DFT results

Calculations on a Ga-for-C substitution in 3C-SiC in #216 (net charge -1 per defect, number density 1 x 10^20/cm^3, scattering by free charge carriers excluded) with HSE06 (partly with r²SCAN force constants) + T-matrix and Boltzmann transport (remark: the same calculation in r2SCAN missed its lab check on dopants that give free carriers; the defect's scattering is probably a little low; may not be converged in the phonon mesh) yield a lattice thermal conductivity at 200 K of 298 W/(m K), a lattice thermal conductivity at 400 K of 169 W/(m K) and a lattice thermal conductivity at 600 K of 122 W/(m K).